First-principles data

Crystal, Symmetry, System, Method, Remark, Result
AlRu, #221, "pair of substitutional silicon (replacing aluminum) and interstitial oxygen atoms, CsCl structure, 108-atom host supercell", r²SCAN, not checked against measurements, binding energy E_b in the most energetically favorable arrangement identified (positive values indicate attraction) 0.001 eV
missing O atom with added Cl near the SiO2/Si(001) interface (model 2), -, "Si side of interface 1, d = 0.8 Å", HISS, one site in one model; not checked against measurements, "Cl binding energy with respect to the isolated atom, Fermi energy at the valence-band edge of Si (positive if binding is favourable) 2.56 eV; energy gained on binding a free chlorine atom when the Fermi level lies at silicon mid-gap 1.85 eV"
amorphous indium gallium zinc oxide with an atomic ratio of In:Ga:Zn = 1:3:2, -, "O atom (neighbours Ga at 1.83 Å (which has 4 O), Ga at 1.88 Å (4 O), Zn at 2.03 Å (4 O)), quenched, defect-free, sample ID 6, 1 eV broadening applied, energy calibrant: measured ZnO peak", r²SCAN with a full core hole, not checked against measurements; a learned potential made the glass, O K-edge absorption cross section at the 1st of 2 peaks 1.28 Mb; O K-edge absorption cross section at the 2nd of 2 peaks 1.24 Mb
α-cristobalite SiO2(101) with 4.9 single silanols per nm², -, "reaction O-Fe(C5H5)* + HCOOH → O-Fe(O2CH)* + CpH (co-reactant's ligand exchange; following O-H* + FeCp2 → O-Fe(C5H5)* + CpH; the grafted Fe is bonded to one O and one OH of the surface), 1.63 nm² cell", ωB97M-V//r²SCAN+rVV10, r2SCAN+rVV10 missed its lab check on barriers, "surface reaction barrier from the adsorbed reactant, E_act 0.71 eV; transition-state energy relative to the separated reactants -0.19 eV; backward barrier from the adsorbed products 0.53 eV; effective energy barrier including the desorption step (largest climb from any state to any later state) 0.71 eV"
polar Pca2_1 Hf0.5Zr0.5O2(001) slab between the Ti faces of two TiN(111) electrodes shorted together, -, "8 cation planes thick, ordered alloy, rock-salt TiN strained to fit the film, abrupt single-domain model, polarization counted from cubic fluorite, with 1/2 F added for each outermost cation at its top interface", PBEsol on r²SCAN+rVV10 geometries, "not checked against measurements; sensitive to spin; such voltages were far off in lab checks, mostly with the wrong sign", "built-in voltage V_bi (top minus bottom electron barrier, D = 0) 0.09 V"
3C-CSi, #216, "Cu_Si, 3C polytype, charge +1, spin 1, about C3v symmetry, nucleus: C with 3 Si at 1.87 to 1.89 Å and 1 Cu at 2.00 Å, 2.0 Å from the atom with the most spin, mean of 3 alike", DD-PBE0 on HSE06 geometries, -, "isotropic ¹³C hyperfine coupling constant 21.9 MHz; dipolar part of the ¹³C hyperfine interaction, (A∥ − A_iso)/2 16.3 MHz; net unpaired spin inside the atomic Voronoi polyhedron 0.356 electrons"
amorphous In-Zn-O with In:Zn = 1:1, -, hydroxyl's O at an O vacancy holding two H (charge +2), LAK ΔSCF on r²SCAN geometries, "a learned potential made the glass; without the cell's charged background, about 0.2 eV higher per unit of positive charge; some sites aren't minima in HSE06; some sites include a lasting rearrangement of the glass", "O 1s XPS binding-energy shift from the element's mean in the defect-free film (7-site average) 1.66 eV; O 1s chemical shift with respect to the average O 1s binding energy in the defect-free film, lowest of 7 sites 1.47 eV; maximum ΔE_B(O 1s) over 7 sites, referenced to the mean for O in the defect-free film 2.03 eV"
bond scission in Rh(CH2CHCH2)(CO)2* to give Rh(CH2CHCH2)(CO)* and CO* on Rh(211) with a pre-existing CH2CHCH2 adlayer of density 1.9 nm⁻², -, A = 1.07 nm², rev-vdW-DF2, "this method missed its lab check on clean surfaces' barriers; the layer rearranges into a higher form than its reference, and a lower one may exist", "barrier height from the adsorbed reactant to the transition state 0.24 eV; TS energy vs. gas-phase reactant -3.31 eV; transition-state destabilization relative to the clean surface, both energies referenced to the gas (positive = less stable) 0.88 eV"